Simulation summary

- GdTl$_3$Br$_6$ in C2, (33$\bar{1}$) face: r2SCAN+rVV10 surface energy 0.20 J/m²
- ordered Hg$_{0.5}$Cd$_{0.5}$Te in P$\bar{4}$m2, (210) face: r2SCAN surface energy 0.24 J/m²
- C14 Zn$_2$Mg, (11$\bar{2}$2) face: r2SCAN surface energy 1.00 J/m²
- SnHg$_3$Mg$_8$Se$_{12}$ in P1, (1$\bar{1}$4) face: r2SCAN surface energy 0.37 J/m²
- Hg$_2$SiTe$_4$ in I$\bar{4}$, (101) face: r2SCAN+rVV10 (remark: may be polar) surface energy 0.42 J/m²
- Ga$_5$Sr in P6/mmm, (11$\bar{2}$1) face: r2SCAN+rVV10 surface energy 0.69 J/m²
- Ni4Au2Si7 in C2/m, (20-1) surface, no spin: r2SCAN surface energy 1.49 J/m²
- HgLa$_2$O$_2$S$_2$ in P4$_2$/nmc, (104) face: r2SCAN surface energy 0.47 J/m²
- NiPdP in P-62m, (20-21) surface, no spin: r2SCAN surface energy 1.02 J/m²
- Ni$_2$Ta$_3$ in I4/mmm, (110) face, without spin polarization: r2SCAN surface energy 2.61 J/m²
- Ga$_5$CoU in P4/mmm, (112) face: r2SCAN surface energy 1.42 J/m²
- Sr3Nb2O8 in R-3m, (11-23) surface: r2SCAN surface energy 0.72 J/m²
- Nb$_6$CoBa$_8$O$_{24}$ in P$\bar{3}$m1, (0001) face: r2SCAN surface energy 0.66 J/m²
- Ti4CO5 in C2/m, (100) surface: r2SCAN surface energy 0.82 J/m²
- Co$_2$YGe$_2$ in I4/mmm, (001) face, without spin polarization: r2SCAN surface energy 1.48 J/m²
- HfZr in P-6m2, (0001) surface: r2SCAN surface energy 1.87 J/m²
- SnAg$_7$Ba$_8$Te$_8$F$_8$ in F222, (010) face: r2SCAN+rVV10 surface energy 0.59 J/m²
- Au$_2$BaS$_2$ in I4$_1$/amd, (100) face: r2SCAN+rVV10 surface energy 0.61 J/m²
- wurtz-stannite SnCdLi$_2$S$_4$, (120) face: r2SCAN+rVV10 surface energy 0.42 J/m²
- tetragonal pentamolybdenum trisilicide, (210) face: r2SCAN surface energy 2.61 J/m²
- LaOS in Cmce, (311) surface: r2SCAN+rVV10 surface energy 0.86 J/m²
- GaTi$_5$Sb$_2$ in I4/mcm, (111) face: r2SCAN surface energy 1.72 J/m²
- Ti$_5$Ge$_4$ in Pnma, (010) face: r2SCAN surface energy 1.64 J/m²
- AlPd$_6$Nb in P4/mmm, (113) face: r2SCAN surface energy 1.81 J/m²
- AlV in Cmmm, (111) face: r2SCAN surface energy 1.64 J/m²
- Ir$_2$Si in Pnma, (010) face: PBEsol surface energy 2.56 J/m²
- ordered Hf$_{0.75}$Zr$_{2.25}$O in R32, (0001) face: r2SCAN surface energy 1.93 J/m²
- Ta$_3$Sm$_2$O$_8$S$_2$ in Pnnm, (011) face: r2SCAN surface energy 1.01 J/m²
- A15 AuTa$_3$, (100) face: r2SCAN surface energy 2.57 J/m²
- Zr$_2$Sb in I4/mmm, (110) face: r2SCAN surface energy 1.38 J/m²
- BaB6 in Pm-3m, (111) surface: r2SCAN surface energy 1.95 J/m²
- Cs4KBi4 in C2/m, (201) surface: r2SCAN+rVV10 surface energy 0.28 J/m²